First-principles data

| compound | method | remark | log10 of the high-pressure rate constant in s⁻¹ (200 °C) | log10 of the high-pressure rate constant in s⁻¹ (300 °C) | log10 of the high-pressure rate constant in s⁻¹ (400 °C) |
|---|---|---|---|---|---|
| the gas-phase reaction Nb(NEt2)5 → Nb(NHEt)(NEt2)4 + C2H4 | transition-state theory on r2SCAN-D4//PBE0-D3(BJ) | not checked against measurements | -15.0 | -10.0 | -6.5 |